Computed values

Crystal & Symmetry & Case & Functional & Remark & Surface energy γ [J/m²] \\
\hline
CsIO3 & R3m & (0001) surface & r2SCAN & may be polar & 0.42 \\
ZrMo$_3$N(001) & P4/mmm & - & r2SCAN & - & 2.03 \\
La$_3$Mg$_4$Sb$_5$O$_{21}$(010) & P1 & - & r2SCAN & may be polar & 1.35 \\
lanthanum orthoferrite (LaFeO$_3$) & - & (010) slab & r2SCAN & - & 1.14 \\
CsTi$_3$Bi$_3$(011) & Immm & - & r2SCAN & - & 0.25 \\
Ru$_3$B(11$\bar{2}$1) & P6$_3$22 & - & r2SCAN & - & 1.99 \\
ZnGe2(NH3)2(CH3)2SeS3 & P1 & (1-10) surface & r2SCAN & perhaps lowered by a distortion & 0.14 \\
TiMnCo$_4$Ge$_2$(113) & P4/mmm & - & r2SCAN & - & 2.32 \\
NbV$_2$C$_2$(01$\bar{1}$5) & R$\bar{3}$m & - & r2SCAN & - & 2.03 \\
WRe$_3$C$_2$(10$\bar{1}$0) & P$\bar{6}$m2 & - & r2SCAN & - & 3.63 \\
CuFe$_2$SnC$_2$O$_4$F$_{12}$(10$\bar{1}$) & C2/c & - & r²SCAN+rVV10 & may be polar & 0.51 \\
Ti3MnFe2N & F-43m & (111) surface, another cut & r2SCAN & - & 2.15 \\
AgZnGaSe3 & Cm & (001) surface & r²SCAN+rVV10 & - & 0.55 \\
Ti$_2$MoFe$_4$Sn(103) & P4/mmm & - & r2SCAN & - & 2.23 \\
CeLu$_2$MgN$_4$(100) & Cmmm & - & r2SCAN & - & 1.01 \\
Ce$_2$H$_4$Se(10$\bar{1}$0) & R$\bar{3}$m & - & r2SCAN & - & 0.79 \\
Sm$_2$CrNiSi$_4$(112) & Pmmn & - & r2SCAN & - & 1.47 \\
Mn$_2$Al$_5$(21$\bar{3}$2) & P6$_3$/mmc & - & r2SCAN & - & 1.56 \\
Li$_3$MoO$_4$(OH) & P$\bar{1}$ & (1$\bar{1}$1) slab & r2SCAN & - & 0.48 \\
NbV5Au2 & P-4m2 & (111) surface & r2SCAN & - & 2.41 \\
CaPb$_2$SnTe$_4$(001) & P4/mmm & - & r²SCAN+rVV10 & - & 0.37 \\
Ag$_2$CdSiSeS$_3$(111) & Cm & - & r2SCAN & - & 0.40 \\
La$_2$Mn$_2$ThP$_2$O$_4$(116) & I4/mmm & - & r2SCAN & - & 1.31 \\
YCo(21$\bar{3}$0) & P6$_3$/mmc & - & r2SCAN & - & 1.41 \\
MgGeBi2 & I-42d & (103) surface & r²SCAN+rVV10 & - & 0.52 \\
TaRu$_3$B(211) & Pm$\bar{3}$m & - & r2SCAN & - & 2.92 \\
ordered AuGa$_{1.5}$Al$_{0.5}$(111) & C222$_1$ & - & r2SCAN & - & 0.89 \\
tetragonal Tl2BaGeTe4(110) & P-42_1c, No. 114 & - & r2SCAN & - & 0.17 \\
Nb$_4$BN$_2$(023) & Cmcm & - & r2SCAN & - & 2.24 \\
HgReCl$_6$(2$\bar{1}$$\bar{1}$3) & R$\bar{3}$ & - & r²SCAN+rVV10 & may be polar & 0.37 \\
Mn3Al10 & P63/mmc & (10-10) surface & r2SCAN & - & 1.37 \\
cadmium polonide(11$\bar{2}$0) & P6$_3$mc & - & r2SCAN & - & 0.18 \\